| Compound | Symmetry | System | Method | Remark | Result |
|---|---|---|---|---|---|
| c-BN | - | O_N-Si_B, charge +1, spin 1/2, about Cs symmetry, nucleus: B with 4 N at 1.53 to 1.57 Å, 2.51 Å from the atom with the most spin, mean of 2 alike | HSE06 | this charge is never the stable one | CQ(¹¹B) 0.49 MHz; EFG asymmetry parameter η 0.84; net spin within the atom's Voronoi cell 0.018 electrons; s contribution to the site's PAW-sphere spin magnetisation 0.002 electrons; Np↑ − Np↓ in the atom's PAW sphere 0.002 electrons |
| gallium arsenide (GaAs) | - | B_Ga-V_Ga, charge -2, spin 1/2, about Cs symmetry, nucleus: B with 4 As at 2.13 to 2.16 Å, part of the defect, 2.13 Å from the atom with the most spin | r2SCAN on HSE06 geometries | - | CQ(¹¹B) 0.20 MHz; net spin within the atom's Voronoi cell 0.009 electrons |
| α-quartz SiO2 | P3221 | B on Si's site next to interstitial K, charge +1, spin 1/2, about C1 symmetry, nucleus: B with 3 O at 1.35 to 1.38 Å, part of the defect, 2.79 Å from the atom with the most spin | r2SCAN on HSE06 geometries | - | CQ(¹¹B) 3.28 MHz; net spin within the atom's Voronoi cell 0.000 electrons |
| cubic diamond (C) | - | B_C-N_C, charge -1, spin 1/2, about Cs symmetry, nucleus: B with 1 N at 1.52 Å and 3 C at 1.57 to 1.59 Å, part of the defect, 2.73 Å from the atom with the most spin | r2SCAN on HSE06 geometries | - | CQ(¹¹B) 1.10 MHz; net spin within the atom's Voronoi cell -0.001 electrons |
| 4H-SiC | No. 186 | B_Si-F_i, 4H polytype, charge -1, spin 1/2, on the quasi-cubic site of Si, about C1 symmetry, nucleus: B with 1 F at 1.39 Å and 3 C at 1.71 to 1.72 Å, part of the defect, 3.22 Å from the atom with the most spin | HSE06 | this charge is never the stable one | CQ(¹¹B) 1.31 MHz; EFG asymmetry parameter η 0.12; net spin within the atom's Voronoi cell 0.013 electrons; s contribution to the site's PAW-sphere spin magnetisation 0.001 electrons; Np↑ − Np↓ in the atom's PAW sphere 0.011 electrons |